Formula	Space group	System	Method	Remark	Result	experiment
Ta₂AgLiO₆	No. 146	-	revPBE	-	calculated widest gap near the Fermi level 2.237 eV; calculated gap between filled and empty levels 2.237 eV	-
trigonal tellurium(101̄1)	No. 152	5.3-Å-thick slab	PBE	-	work function 5.04 eV	Te (P3121): work function = 4.8 eV (photoelectric)
Ga2TeSe	P63mc	sheet, 3 layers	optB88-vdW	doubtful	electron affinity 4.16 eV	-
indium(III) arsenide	-	slab cut parallel to the (110) plane, ca. 11 Å thick, outermost arsenic exchanged for antimony	PBE	-	ionization energy 4.43 eV	-